Calculated properties

hexagonal Ti2AlN (space group P63/mmc, no. 194), one B atom captured by the Ti monovacancy, B coordination: 4 Al + 5 Ti, one Al relocated (Al site → Ti site) by r2SCAN => partial charge on boron from Bader analysis -1.77 e, B Bader volume 20.1 Å³
Ti2AlC (space group P63/mmc), P trapped at a vacancy of Ti, P next to 5 Ti and 7 Al, one Al atom moved from its own site to a site of Ti by r2SCAN => partial charge on phosphorus from Bader analysis -1.59 e, P Bader volume 26.2 Å³
4H-carborundum, complex formed by a Mg dopant on a Si site and a C-on-Si antisite, 4H polytype, charge -2, C1 symmetry, local vibrational mode: the 4th highest of 4, mostly of atoms other than the defect's C, in a phonon gap by r2SCAN => proportion of the vibrational mode's kinetic energy localised on one carbon atom 1.71 Å from the defect's carbon 0.34, proportion of the vibrational mode's kinetic energy localised on one carbon atom 1.70 Å from the defect's carbon 0.30, fraction of the mode's kinetic energy localized on the defect's C atom 0.06
OH-terminated α-Al2O3(0001) with 15.3 bridging OH nm⁻², band of the Al-O stretch of OH bonded to two Al (3 modes per cell) at the reacting site after the step O-SiMe3* + Al2Me6 → O-Al2Me5* + SiMe4 (earlier: SiMe3(NMe2) binds at O-H and loses NMe2 as HNMe2), slab model with a cell area of 1.4 nm² by rev-vdW-DF2 (remark: the product may have lower forms) => mean bond length ⟨r⟩ of the stretching bonds 1.827 Å